DFT results

r2SCAN-L gives cubic Mg3Ca (space group Fm-3m) a formation enthalpy of -0.05 eV atom⁻¹.
DFT (LDA) predicts that trigonal Ti2Ge3C5 (space group P3m1) (remark: doubtful: it includes the strain energy of another functional's geometry) has a formation enthalpy of 0.22 eV atom⁻¹.
DFT-PBEsol gives Hf2Mo3VC6 (space group P3m1) a formation enthalpy of -0.39 eV atom⁻¹.
AM05 predicts that orthorhombic In4AlAs2Bi3 (space group Imm2) (remark: doubtful: it includes the strain energy of another functional's geometry) has a formation enthalpy of -0.02 eV atom⁻¹.
RPA@PBEsol predicts that tetragonal YOs2P2 (space group I4/mmm) (remark: doubtful: it includes the strain energy of another functional's geometry) has a formation enthalpy of -0.74 eV atom⁻¹.
DFT (r2SCAN) predicts that monoclinic Ca2HgO2Cl2 (space group C2/m) has a formation enthalpy of -2.31 eV atom⁻¹.
hybrid DFT (HSE06) predicts that monoclinic Lu4InGaN6 (space group P2/m) has a formation enthalpy of -1.17 eV atom⁻¹.
PET-OMAD-S (machine-learned potential) gives rhombohedral KRhSe2 (space group R3m) a formation enthalpy of -0.72 eV atom⁻¹.